Computed values

Q: What does PBEsol on r²SCAN geometries give for a recoiling Mg atom in MgO (Fm-3m) (bonded to 6 O, 184-atom cell at 0 K, kicked about 3° off [110], 43° from pointing at a bonded neighbour, on a line that passes 0.1 Å from the Mg atom 3.0 Å ahead, one trajectory after a recoil of 35.7 eV) (remark: not checked against measurements)?
A: The potential energy over the perfect crystal's (at the trajectory's highest frame) is 21.66 eV.

Q: What does r²SCAN molecular dynamics give for the Al primary knock-on atom (PKA) in alumina (corundum lattice, primary knock-on atom with 6 bonds to O, 190-atom simulation cell at 0 K, initial velocity roughly 3° off one bond, towards the bond partner, 3° from the direction of a bonded neighbour and 115° to the c axis, impact parameter 0.1 Å for the O atom 1.9 Å ahead, one run at a recoil energy of 39.1 eV)?
A: The potential energy over the perfect crystal's (at 35.59 fs) is 27.45 eV, the potential energy over the perfect crystal's (at 55.88 fs) is 27.63 eV, the potential energy over the perfect crystal's (at 82.46 fs) is 22.93 eV, the potential energy over the perfect crystal's (at 123.1 fs) is 23.37 eV and the potential energy over the perfect crystal's (at 182.82 fs) is 20.73 eV.

Task: estimate the r²SCAN molecular dynamics result for the N primary knock-on atom (PKA) in silicon nitride (β-Si3N4, PKA on a threefold axis and bonded to 3 Si, 182-atom supercell, 0 K, recoil away from one neighbor and ~3° off that bond axis, 58° from the direction to a bonded neighbor, 92° from the c axis, impact parameter 1.2 Å with the N atom 2.5 Å ahead, single trajectory, PKA energy 17.2 eV).
Answer: potential energy over the perfect crystal's (at 292.62 fs) 11.00 eV

Q: What does HSE06 on r²SCAN geometries give for a recoiling N atom in AlN (P63mc) (wurtzite structure, bonded to 4 Al, 192-atom cell at 0 K, kicked about 3° off the line of one of its bonds, towards that neighbour, 3° from pointing at a bonded neighbour, 71° from the c axis, on a line that passes 0.1 Å from the Al atom 1.9 Å ahead, one trajectory after a recoil of 39.1 eV) (remark: not checked against measurements)?
A: The potential energy over the perfect crystal's (at the trajectory's highest frame) is 28.50 eV.

Q: What does PBEsol on r²SCAN geometries give for a recoiling Si atom in Si (Fd-3m) (bonded to 4 Si, 144-atom cell at 0 K, kicked along [-1 -0.52 -0.09], 43° from pointing at a bonded neighbour, on a line that passes 1.2 Å from the Si atom 3.7 Å ahead, one trajectory after a recoil of 35.7 eV) (remark: not checked against measurements)?
A: The potential energy over the perfect crystal's (at the trajectory's highest frame) is 22.58 eV.